First-principles data

According to DFT (r2SCAN), tetragonal Pd2CaSiAs [I4mm] has a density of states within about 0.2 eV of the Fermi energy of 0.451 states/eV per atom, an intraband plasma frequency ω_p (isotropic average) of 4.419 eV, a Drude ħω_p (ab-plane component) of 3.771 eV, a c-axis Drude plasma frequency of 5.491 eV, a mean ρ_0 × λ over crystal directions of 14.53 10⁻¹⁶ Ω m² and a basal-plane resistivity scaling figure of merit (ρ_0λ) of 18.69 10⁻¹⁶ Ω m².
According to GAM, rhombohedral Ga5P2Sb3 [R3m] has a formation energy from the elements of -0.15 eV/atom.
According to DFT (r2SCAN), Al2ZnO4 spinel [Fd-3m] (ε_[110] = -1.5%, uniaxial) has a lowest zone-center optical phonon frequency (negative if imaginary) of 192.1 1/cm.
At the r2SCAN+D3(BJ)+SOC level, orthorhombic Ti2ZrHfN4 [Pmm2] shows a calculated band gap of 0.00 eV.
At the hybrid DFT (HSE06) level, tetragonal AlGaNiZn [P4mm] shows a calculated band gap of 0.00 eV.
At the HSE06+BSE level, rhombohedral LaK2RbBr6 [R3] (remark: doubtful) shows an E_B of the lowest-lying direct exciton of 2.024 eV, an optical gap (lowest bright exciton) of 3.801 eV and a n(589 nm) with excitonic effects of 1.799.
At the PET-MAD-S 1.6 (machine-learned potential) level, Y2PtAl [Amm2] shows a compression modulus of 75 GPa.
According to WC, tetragonal ZnTaSi2 [P4/mmm] (in the TaZnAl2 lattice) (remark: doubtful) has an average Fermi velocity of 5.204 10⁵ m/s.